Computed values

When orthorhombic CaCuScTeS2 (space group Cmcm) is calculated with r²SCAN (remark: elastically unstable), the density is 4.16 g/cc.

When tetragonal La2NiPd3Sn4 (space group P-4m2) is calculated with r²SCAN, the magnitude of e²qQ/h at the Ni site is 0.422 MHz and the highest NQR transition frequency for Ni is 0.211 MHz.